Formula; Case; Functional; Remark; d_min(Sb–Cd), q = +1 [Å]; Antimony displacement from the lattice site in the +1 charge state [Å]
hawleyite (CdS); antimony substituting for sulfur; r2SCAN meta-GGA; this charge state isn't settled; 2.76; 0.02